## FrCuCl2 (Cmcm)
r2SCAN+rVV10 results
shortest Cu–Cl bond length: 2.25 Å
shortest Fr–Cl bond length: 3.54 Å